Computed values

MEAM (force field) run on Fe3CoNi2 intermetallic (space group No. 47) (remark: doubtful: it relaxed to a cell whose proportions differ from the given one's by over 8%) finished: lowest optical phonon at the zone centre (negative if imaginary) = -35.85 cm⁻¹
PBE+D3 run on CaCdCl4 (space group C2/m) finished: lowest optical phonon at the zone centre (negative if imaginary) = 50.23 cm⁻¹
MACE-MPA-0 (machine-learned potential) run on AsCaSbZn2 (space group No. 156) finished: lowest optical phonon at the zone centre (negative if imaginary) = 54.44 cm⁻¹
DFT-PBE run on PtNiAl3 (space group P3m1) finished: lowest optical phonon at the zone centre (negative if imaginary) = 140.9 cm⁻¹
DFT-PBE run on BaSrBi intermetallic (space group No. 44) finished: lowest optical phonon at the zone centre (negative if imaginary) = 36.92 cm⁻¹
EAM (force field) run on Co2PtCu (space group Pmmm) finished: lowest optical phonon at the zone centre (negative if imaginary) = 87.37 cm⁻¹
DFT (LDA) run on W2MoSi6 (space group C222) finished: lowest optical phonon at the zone centre (negative if imaginary) = 157.5 cm⁻¹
PET-MAD-S 1.6 (machine-learned potential) run on hafnium titanium nitride (HfTiN2) (space group No. 12) finished: lowest optical phonon at the zone centre (negative if imaginary) = 123.6 cm⁻¹
Stillinger-Weber (force field) run on mercury zinc selenide (HgZnSe2) (space group No. 156) finished: lowest optical phonon at the zone centre (negative if imaginary) = 56.37 cm⁻¹
DFT-PBE run on Al2AsGa3P4 (space group No. 44) finished: lowest optical phonon at the zone centre (negative if imaginary) = 76.04 cm⁻¹, mean electronic relative permittivity = 10.04, long-wavelength refractive index (mean over directions) = 3.168
DFT-PBEsol run on lithium gallium sulfide (space group No. 31) finished: lowest optical phonon at the zone centre (negative if imaginary) = 66.34 cm⁻¹
PET-MAD-S 1.6 (machine-learned potential) run on titanium tantalum tungsten nitride (Ti2TaWN2) (space group No. 99) finished: lowest optical phonon at the zone centre (negative if imaginary) = 79.53 cm⁻¹
MACE-MPA-0 (machine-learned potential) run on IrCo intermetallic (space group No. 12) finished: lowest optical phonon at the zone centre (negative if imaginary) = 97.14 cm⁻¹
DFT-PBE run on PtPdSi2 (space group P21/m) finished: lowest optical phonon at the zone centre (negative if imaginary) = 58.73 cm⁻¹
DFT-PBE run on SrAg2Hg (space group Cmcm) finished: lowest optical phonon at the zone centre (negative if imaginary) = 39.53 cm⁻¹
DFT-PBE run on tantalum ruthenium nitride (TaRuN) (space group No. 129) finished: lowest optical phonon at the zone centre (negative if imaginary) = 60.41 cm⁻¹